Simulation summary

a single W adatom on α-cristobalite SiO2(101) with 4.9 F per nm², unreacted with the surface by HSE06+D3(BJ)//r²SCAN+rVV10 (remark: the same calculation in r2SCAN+rVV10 missed its lab check; rests on an intact structure that is metastable against reacting with the surface) → binding energy against the free atom (positive if bound) 0.35 eV
monoclinic ordered Sc₀.₁₂₅Al₀.₈₇₅N in Cm, aluminum-site germanium (GeAl), ordered compound, not a random alloy, Wyckoff site 2a, 4 × N at d_avg = 1.91 Å by DFT-HSE06 (remark: a charge may not be stable; a further charge may be stable; this method missed its lab check) → lowest stable charge -3 e
N₂H₄ adsorbed on H-terminated Ge(100)-(2×1) with one H per dimer atom, adsorbed as the whole molecule, 0.78 per square nanometre by r²SCAN+rVV10 → shortest nonbonded distance from adsorbate N to surface Ge 3.40 Å, largest change in N-H bond length on adsorption 0.003 Å, largest change in N-N bond length on adsorption -0.002 Å
W(110), with half a layer of O in threefold hollows (2×1), etch step *W + *OH + HF(g) → *W-F + H2O(g) (HF turning OH into H2O; once the site has reacted with 1 HF), surface unit cell of 1.13 nm² by transition-state theory on r²SCAN+rVV10 (remark: not checked against measurements; the products lie above the transition state) → log10 of the rate of crossing the barrier in s⁻¹ (from the gas at 1 Torr, per free site, 600 °C) 4.4, log10 of the rate constant of crossing the barrier in s⁻¹ (from the adsorbed state, 25 °C) 7.4, log10 of the rate constant of crossing the barrier in s⁻¹ (from the adsorbed state, 250 °C) 9.8, log10 of the rate constant of crossing the barrier in s⁻¹ (from the adsorbed state, 600 °C) 11.2
gas-phase reaction Ge(NCO)4 → Ge(NCO)3 + NCO by ωB97M(2)//PBE0-D3(BJ) (remark: not checked against measurements) → bond dissociation enthalpy at 298 K 410.7 kJ/mol
zircon-type hafnium silicate, oxygen-site nitrogen (NO), charge 0, spin 1/2, about Cs symmetry, nucleus: O with 1 Si at 1.63 Å and 2 Hf at 2.11 to 2.28 Å, 2.82 Å from the atom with the most spin, mean of 2 alike by r²SCAN on HSE06 geometries → net spin on the atom (in its Voronoi cell) 0.024 electrons
Sb-doped antipolar orthorhombic Pbca ZrO₂ with 6.25% Sb on the cation sites and 1.56% charge-compensating O vacancies on the O sites, stress-free, Zr₃₀Sb₂O₆₃ SQS supercell, one configuration by HSE06 on r²SCAN+rVV10 geometries (remark: not checked against measurements) → calculated band gap (counting any defect levels) 3.1 eV
hexagonal Pt₉Cu₃B₅ in P6̄2m, r2SCAN-relaxed structure by r²SCAN + Boltzmann transport with a constant mean free path (remark: this method missed its lab check; the mean Hall coefficient's sign depends on the scattering that is assumed; the bands' parts of the mean Hall coefficient nearly cancel, so unequal scattering could change even its sign; so anisotropic that a polycrystal's value can lie far from the mean) → ordinary weak-field Hall coefficient at 295 K (negative if electron-like) (field along a) -7.26 ×10⁻¹⁰ m³/C, ordinary weak-field Hall coefficient at 295 K (negative if electron-like) (field along c) 6.30 ×10⁻¹⁰ m³/C, ordinary weak-field Hall coefficient at 295 K (negative if electron-like) (averaged over directions) -2.74 ×10⁻¹⁰ m³/C
H interstitial near the amorphous HfO₂/amorphous InGa₃Zn₂O₈ interface, site in a-HfO₂ at 3.8 Å from interface no. 2, bound to 1 O in the +1 state and to 3 Hf in the -1 state by HISS (remark: one site in one model; includes a wider rearrangement of the stack; the same calculation in HSE06 missed its lab check) → effective correlation energy U (charge 0) -3.83 eV
gas-phase reaction SiF3(OiPr) → SiHF3 + Me2CO by r²SCAN-D4//PBE0-D3(BJ) (remark: not checked against measurements) → activation enthalpy at 298 K (one step) 266.2 kJ/mol
reactant-side complex (MoOF₄ + HOSiH₂OSiH₂OH → MoO(OSiH₂OSiH₂OH)F₃ + HF, gas phase), singlet; second reactant: a molecular model of a pair of neighbouring silanols; surface modeled: silica by ωB97X-D3(BJ) → H-F distance (bond that the reaction forms) 2.65 Å, H-F Mayer bond order (bond that the reaction forms) 0.00
atomic fluorine on chlorine-terminated silicon (111) with one chlorine per top-layer silicon atom, surface concentration 0.87E14 cm-2 by r²SCAN+rVV10 (remark: a bond of the surface opens) → shortest bond from adsorbate F to surface Si 1.62 Å
rutile SnO2 in P42/mnm, N on O's site by r²SCAN with HSE06 band edges (remark: the host's gap may be too narrow; the carriers probably lie mostly on the host's atoms; this method missed its lab check) → transition level above valence band (0/-1) 2.59 eV, transition level below conduction band (0/-1) 0.26 eV
gas-phase ion-pair dissociation e⁻ + CFBrI → CFI⁺ + Br⁻ + e⁻ by ωB97M-V//ωB97X-D3(BJ) (remark: not checked against measurements) → thermochemical threshold energy at 0 K 8.06 eV
the gas-phase dissociation AcOEt⁺ → CH3CH2OCO + CH3⁺, parent molecule: ethyl acetate by ωB97M-V//ωB97X-D3(BJ) (remark: not checked against measurements) → dissociation energy at 0 K 3.88 eV
tetragonal SnO₂ (P42/mnm) with 6.25% of the Sn atoms replaced by Sb (1.7×10²¹ cm⁻³), periodically doped with neutral impurities, r2SCAN cell parameters from before doping, excluding SOC by HSE06 on r²SCAN geometries (remark: this method missed its lab check) → optical effective mass along c (undoped host with as many electrons in rigid bands) 0.376 m_e, optical effective mass perpendicular to c (undoped host with as many electrons in rigid bands) 0.463 m_e
amorphous indium gallium zinc oxide with an atomic ratio of In:Ga:Zn = 3:1:2, O atom (bonded to 1 In and 3 Zn; 3.06 Å from the defect) at an O vacancy (charge 0; the missing O was bonded to 2 In, 1 Ga and 1 Zn; nearest metals Ga at 1.5 Å, In at 1.9 Å, Zn at 2.0 Å, In at 2.6 Å and Ga at 3.0 Å) by DFT-r2SCAN (remark: not checked against measurements; a learned potential made the glass; with the core hole its sign may differ) → initial-state O 1s binding-energy shift (relative to its element's mean in the defect-free film) -0.27 eV, initial-state O 1s binding-energy shift (relative to the same atom without the defect) -0.04 eV
CH₃C(C)C(CH₂)O* + O* → CH₃C(C)C(CH)O* + OH* on Ru(0001) by optB88-vdW//rev-vdW-DF2 (remark: the same calculation in rev-vdW-DF2 missed its lab check) → activation barrier from the separately adsorbed reactants 1.96 eV
Al-doped antipolar orthorhombic Pbca ZrO₂ with 6.25% Al on the cation sites and 1.56% charge-compensating O vacancies on the O sites, stress-free, Zr₃₀Al₂O₆₃ SQS supercell, one configuration by r²SCAN+rVV10 (remark: not checked against measurements) → energy relative to the polar Pca21 phase 8.4 meV per formula unit
tetragonal titanium trialuminide in I4/mmm, titanium-site platinum (PtTi) by DFT-r2SCAN (remark: not checked against measurements) → solution energy (against bulk Pt and bulk Ti) 0.20 eV
surface V_Al on NiAl(211) (CsCl prototype, Al/Ni termination), without surface reconstruction by r²SCAN + transition-state theory with r²SCAN vibrations (remark: this method missed its lab check on pure metals' adatoms; a lower path may exist) → log10 of the defect's own diffusion coefficient in cm²/s at 300 °C (across [01-1]) -17.1, log10 of the surface mass-transport diffusivity δD in cm³/s at 100 °C (across [01-1], stoichiometric crystal) -43.2, log10 of the surface mass-transport diffusivity δD in cm³/s at 300 °C (across [01-1], stoichiometric crystal) -31.3, log10 of the surface mass-transport diffusivity δD in cm³/s at 400 °C (across [01-1], stoichiometric crystal) -28.0
amorphous InGaZnO4 of low density (5.24 g/cm³), Zn atom (bonded to 4 O; 3.96 Å from the defect) at an O vacancy holding one H (charge +1; as H on metal; the missing O was bonded to 2 Ga and 1 Zn; nearest metals Ga at 1.7 Å, Zn at 1.8 Å, Ga at 2.8 Å, Zn at 3.4 Å and Ga at 3.7 Å) by LAK on r²SCAN geometries (remark: such values missed their lab check; a learned potential made the glass; the structure isn't a minimum in HSE06; includes a lasting rearrangement of the glass) → quadrupole coupling C_Q of ⁶⁷Zn 22.3 MHz
amorphous indium gallium zinc oxide with an atomic ratio of In:Ga:Zn = 1:2:1, Ga atom (neighbours O at 1.81, 1.84, 1.86 and 1.89 Å; nearest metal Ga at 3.01 Å; 3.99 Å from the defect) at an O vacancy (charge +1; the missing O was bonded to 3 Ga; nearest metals Ga at 1.7 Å, Ga at 1.9 Å, Ga at 2.6 Å, Ga at 3.4 Å and Zn at 3.4 Å) by DFT-r2SCAN (remark: a learned potential made the glass; this form is never the stable one in HSE06) → net s spin on the atom (in its PAW sphere) -0.001 electrons, net p spin on the atom (in its PAW sphere) -0.001 electrons, net d spin on the atom (in its PAW sphere) 0.001 electrons
amorphous indium gallium zinc oxide with an atomic ratio of In:Ga:Zn = 2:1:1, In atom (bonded to 5 O; 3.68 Å from the defect) at interstitial H (charge -1; as H on metal; nearest metals Ga at 1.9 Å, In at 2.0 Å, Zn at 2.5 Å, In at 3.0 Å and In at 3.1 Å) by DFT-r2SCAN (remark: such values missed their lab check, which had only other elements; a learned potential made the glass; usually not the lowest form at this charge) → quadrupole coupling C_Q of ¹¹⁵In -111 MHz, field-gradient asymmetry η 0.49
dissociative electron ionisation of an isolated HCOCl molecule into HCO⁺, atomic chlorine and 2 outgoing electrons by r²SCAN-D4//ωB97X-D3(BJ) (remark: not checked against measurements) → thermochemical threshold energy at 0 K 12.02 eV
In-Zn-O in the amorphous phase (In:Zn at. ratio 2:1), O atom (bonded to 3 In and 1 Zn; 3.71 Å from the defect) at an O vacancy holding two H (charge 0; as two H on metals; the missing O was bonded to 4 In; nearest metals In at 2.1 Å, In at 2.2 Å, In at 2.7 Å, In at 3.0 Å and In at 3.5 Å) by HSE06 on r²SCAN geometries (remark: such values missed their lab check; a learned potential made the glass; the structure isn't a minimum in HSE06; the sign means little, as η is near 1) → quadrupole coupling C_Q of ¹⁷O 2.80 MHz
ligand redistribution SiH₂I₂(g) + AlH₃(g) → SiH₃I(g) + AlH₂I(g) by PW6B95-D3(BJ)//ωB97X-D3(BJ) (remark: not checked against measurements) → activation enthalpy at 298 K (from separated reactants, singlet path) -11.9 kJ/mol
H loss from adsorbed CH₂NH₂ to give CH₂NH* and H* on β-Mo₂N(001) with Mo/N termination by harmonic transition-state theory on rev-vdW-DF2 (remark: this method missed its lab check on barriers; the program warned about an electronic state) → log10 of the forward rate constant in s⁻¹ (200 °C) 3.9, log10 of the forward rate constant in s⁻¹ (300 °C) 5.5, log10 of the forward rate constant in s⁻¹ (400 °C) 6.6
amorphous silicon oxyfluoride (SiOF) whose F atomic fraction is 7% (represented by Si₃₆F₈O₆₈), reaction Si-O + HCl → Si-Cl + H-O of one molecule with one Si-O bond, for cleavage of one 1.62 Å bond selected for a low transition-state energy, where the attacked Si has 4 O neighbors and the departing O has 2 Si neighbors, with an Si–O–Si angle of 131° by PBE0-D3(BJ) on r²SCAN+rVV10 geometries (remark: barely checked against measurements; the glass is a bond-switching model; probably about 0.2 eV too low, to judge by coupled cluster on molecules; leaves out any barrier to the bond's final parting; a higher saddle may lie on the way) → transition-state energy (relative to the free gas and the empty glass) 0.90 eV, activation barrier (from the molecule's lowest state beside the bond) 1.20 eV
cubic rhodium in Fm3̄m, kink in the B step (close-packed, with a triangular microfacet) on the (111) surface, non-reconstructed (13 15 7) vicinal model, 9.3 Å between kinks, 7.7 Å terraces by DFT-PBEsol (remark: the same calculation in r2SCAN+rVV10 missed its lab check) → kink formation energy 288 meV, mean distance between thermal kinks (estimated at 25 °C for independent kinks) 9700 nm, mean distance between thermal kinks (estimated at 200 °C for independent kinks) 150 nm, mean distance between thermal kinks (estimated at 400 °C for independent kinks) 19 nm
a shorted capacitor of wurtzite GaN (0001) between Nb-ended NbN(111) electrodes, 8 cation planes thick, rock-salt NbN strained to fit the film, single domain by PBEsol on r²SCAN+rVV10 geometries (remark: the same calculation in HSE06 missed its lab check; an interface reacted; a band edge is near the Fermi level in r2SCAN+rVV10, so carriers may spill into the film; in GaN, electron barriers came out too high and hole barriers too low) → electron barrier (interface that the polarization points away from) 0.48 eV, electron barrier (interface that the polarization points toward) -0.06 eV, hole barrier (interface that the polarization points away from) 1.46 eV, hole barrier (interface that the polarization points toward) 1.99 eV
aqueous cleavage of the Si-Si bond of Si(OSiH3)2(SiH3)-SiH3 (a cluster model of silicon under its native oxide) by F⁻, plus 3 explicit H2O, etchant conc. 1 M, proceeding associatively by r²SCAN-D4/SMD//B3LYP-D4 (remark: this method missed its lab check; the change with temperature is unreliable; rough, as its top isn't a saddle) → log10 of the Eyring rate per bond in s⁻¹ (80 °C, 1 mol/L of etchant) 0.9